Calculations on the monoclinic Hg2ORb4(010) surface (space group C2/m, No. 12) (10.6 Å film) with BEEF-vdW (remark: doubtful: it includes the strain energy of another functional's geometry) yield a surface energy γ of 0.14 J/m^2.
With PBEsol, we obtain for the hexagonal Co3Ni3Pt(0001) surface (space group P63/m, No. 176) (10.2 Å film) a surface energy γ of 2.26 J/m^2.